First-principles data

Calculations on bismuth oxytelluride in I4/mmm, No. 139 with HSE06 yield a volume per atom of 20.1 Å³/atom.
Calculations on AlLa2Y in I-4m2, No. 119 with HISS yield a volume per atom of 30.6 Å³/atom.
With rVV10, we obtain for Pb4Br4ICl3 in Cm a volume per atom of 34.2 Å³/atom.
With SevenNet-l3i5 (machine-learned potential), we obtain for hexagonal Pd2Ge (+1% isotropic strain within the (0001) plane) a volume per atom of 15.5 Å³/atom.
With AM05, we obtain for BePbSb2 in I-42d, No. 122 (-1% isotropic strain within the (100) plane) a volume per atom of 28.7 Å³/atom.
With optB88-vdW, we obtain for Lu3FeSb in Pm-3m, No. 221 a volume per atom of 24.9 Å³/atom.
Calculations on antiperovskite La3AlC with HSE06 yield a volume per atom of 28.5 Å³/atom.
Calculations on ScPdNi4 in F-43m (+3% uniaxial strain along [110]) with HSE06 yield a volume per atom of 12.8 Å³/atom.
Calculations on BaCaAu2Ag2 in P-3m1, No. 164 (under 2 GPa) with SevenNet-l3i5 (machine-learned potential) yield a volume per atom of 25.6 Å³/atom.
With PBEsol, we obtain for SnPb3O4 in I4mm (remark: doubtful: it relaxed to a cell whose proportions differ from the given one's by over 8%) a volume per atom of 19.4 Å³/atom.
Calculations on KTlGeCl6 in F-43m, No. 216 with PET-OMat-S (machine-learned potential) yield a volume per atom of 28.2 Å³/atom.
With HSE03+SOC, we obtain for TiGa2Al in I-4m2, No. 119 a volume per atom of 15.6 Å³/atom.
Calculations on MnCoNi3 in Cm with MACE-MPA-0 (machine-learned potential) yield a volume per atom of 11.4 Å³/atom.
Calculations on KAu2PSe4 in I222, No. 23 (under 1.5 GPa) with SOGGA yield a volume per atom of 24.7 Å³/atom.
Calculations on Ga2Al3As5 in I-4m2 with PET-OMat-S+D3(BJ) (machine-learned potential) yield a volume per atom of 22.8 Å³/atom.
Calculations on Au2Zn in Cmc21 with HSE06 yield a volume per atom of 17.0 Å³/atom.